First-principles data

* gas-phase dissociation Nb(O)Me3 → Nb(O)Me2 + CH3: ωB97M-V//ωB97X-D3(BJ) (remark: not checked against measurements) 0 K bond dissociation energy 3.09 eV
* the gas-phase dissociation MoO2Cl → MoOCl + O: ωB97M-V//ωB97X-D3(BJ) (remark: not checked against measurements) 0 K bond dissociation energy 6.05 eV
* the gas-phase dissociation TeCl(NHMe) → Te(NHMe) + Cl: PBE0-D3(BJ)//ωB97X-D3(BJ) (remark: not checked against measurements) 0 K bond dissociation energy 2.78 eV
* the gas-phase dissociation MoMeF3 → MoF3 + CH3: CCSD(T)//ωB97X-D3(BJ) (remark: not checked against measurements) 0 K bond dissociation energy 2.24 eV
* gas-phase dissociation RuCpH(CO)2 → RuH(CO)2 + Cp: PBE0-D3(BJ)//ωB97X-D3(BJ) (remark: not checked against measurements) 0 K bond dissociation energy 4.48 eV
* the gas-phase dissociation Ti(allyl)Cl3 → TiCl3 + allyl: ωB97M-V//ωB97X-D3(BJ) (remark: not checked against measurements) 0 K bond dissociation energy 1.64 eV
* the gas-phase dissociation GaF3(PMe3) → GaF3 + PMe3: B2GP-PLYP-D3(BJ)//ωB97X-D3(BJ) (remark: not checked against measurements) 0 K bond dissociation energy 1.76 eV
* gas-phase dissociation Se(OH)(OMe) → Se(OMe) + OH: ωB97M-V//ωB97X-D3(BJ) (remark: not checked against measurements) 0 K bond dissociation energy 2.84 eV
* splitting of a free SiF₂Br₂ molecule into neutral SiFBr₂ and F fragments: ωB97M-V//ωB97X-D3(BJ) (remark: not checked against measurements) 0 K bond dissociation energy 6.64 eV
* the gas-phase dissociation (SiMe2OMe)2O → CH3Si(O)(CH3)OSi(CH3)2OCH3 + CH3, parent molecule: 1,3-dimethoxytetramethyldisiloxane: ωB97M-V//ωB97X-D3(BJ) (remark: not checked against measurements) 0 K bond dissociation energy 3.98 eV
* gas-phase dissociation InHEt → InH + C2H5: ωB97M-V//ωB97X-D3(BJ) (remark: not checked against measurements) 0 K bond dissociation energy 0.92 eV
* gas-phase dissociation Sb(OMe)3 → Sb(OMe)2 + OCH3: B2GP-PLYP-D3(BJ)//ωB97X-D3(BJ) (remark: not checked against measurements) 0 K bond dissociation energy 3.25 eV
* gas-phase dissociation InMe2(PH3) → InMe(PH3) + CH3: B2GP-PLYP-D3(BJ)//ωB97X-D3(BJ) (remark: not checked against measurements) 0 K bond dissociation energy 1.08 eV
* gas-phase dissociation SeH(NEtMe) → Se(NEtMe) + H: B2GP-PLYP-D3(BJ)//ωB97X-D3(BJ) (remark: not checked against measurements) 0 K bond dissociation energy 2.61 eV
* Bi(OH) + OH dissociation channel of the isolated Bi(OH)₂ molecule: CCSD(T)//ωB97X-D3(BJ) (remark: not checked against measurements) 0 K bond dissociation energy 2.71 eV
* splitting of a free ScCl₃(OH₂) molecule into neutral ScCl₂(OH₂) and Cl fragments: CCSD(T)//ωB97X-D3(BJ) (remark: not checked against measurements) 0 K bond dissociation energy 5.38 eV
* gas-phase dissociation TiMeCl3 → TiCl3 + CH3: r2SCAN-D4//ωB97X-D3(BJ) (remark: not checked against measurements) 0 K bond dissociation energy 2.29 eV
* the gas-phase dissociation Ir(Me-amd)2 → Ir(Me-amd) + Me-amd, Me-amd: N,N'-dimethylacetamidinato: r2SCAN-D4//ωB97X-D3(BJ) (remark: not checked against measurements) 0 K bond dissociation energy 5.02 eV
* gas-phase dissociation Zr(SiMe3)Cl3 → Zr(SiMe3)Cl2 + Cl: r2SCAN-D4//ωB97X-D3(BJ) (remark: not checked against measurements) 0 K bond dissociation energy 5.30 eV
* the gas-phase dissociation B(vinyl) → B + C2H3: r2SCAN-D4//ωB97X-D3(BJ) (remark: not checked against measurements) 0 K bond dissociation energy 4.03 eV
* the gas-phase dissociation WCl4Br → WCl4 + Br: ωB97M-V//ωB97X-D3(BJ) (remark: not checked against measurements) 0 K bond dissociation energy 1.93 eV
* the gas-phase dissociation MoBr2 → MoBr + Br: r2SCAN-D4//ωB97X-D3(BJ) (remark: not checked against measurements) 0 K bond dissociation energy 3.37 eV
* gas-phase dissociation GeHEt3 → GeEt3 + H: B2GP-PLYP-D3(BJ)//ωB97X-D3(BJ) (remark: not checked against measurements) 0 K bond dissociation energy 3.55 eV
* splitting of a free Ta(SiH₃)F₄ molecule into neutral Ta(SiH₃)F₃ and F fragments: B2GP-PLYP-D3(BJ)//ωB97X-D3(BJ) (remark: not checked against measurements) 0 K bond dissociation energy 6.03 eV
* splitting of a free RhCl₂(OH) molecule into neutral RhCl(OH) and Cl fragments: PBE0-D3(BJ)//ωB97X-D3(BJ) (remark: not checked against measurements; a ground state's spin is unsure) 0 K bond dissociation energy 2.35 eV
* splitting of a free CHFClBr molecule into neutral CHClBr and F fragments: r2SCAN-D4//ωB97X-D3(BJ) (remark: not checked against measurements) 0 K bond dissociation energy 4.48 eV
* the gas-phase dissociation AsFBr → AsBr + F: ωB97M-V//ωB97X-D3(BJ) (remark: not checked against measurements) 0 K bond dissociation energy 4.33 eV
* the gas-phase dissociation Si(OH)3(OEt) → Si(OH)2(OEt) + OH: ωB97M-V//ωB97X-D3(BJ) (remark: not checked against measurements) 0 K bond dissociation energy 5.92 eV
* gas-phase dissociation VO(OiPr)2 → V(OiPr)2 + O: B2GP-PLYP-D3(BJ)//ωB97X-D3(BJ) (remark: not checked against measurements) 0 K bond dissociation energy 6.34 eV
* the gas-phase dissociation TaO(OH)2 → Ta(OH)2 + O: r2SCAN-D4//ωB97X-D3(BJ) (remark: not checked against measurements; a ground state's spin is unsure) 0 K bond dissociation energy 8.06 eV
* gas-phase dissociation ZnCl(NMe2) → Zn(NMe2) + Cl: r2SCAN-D4//ωB97X-D3(BJ) (remark: not checked against measurements) 0 K bond dissociation energy 4.53 eV
* gas-phase dissociation MoCp2F2 → MoCpF2 + Cp: ωB97M-V//ωB97X-D3(BJ) (remark: not checked against measurements; a ground state's spin is unsure) 0 K bond dissociation energy 2.49 eV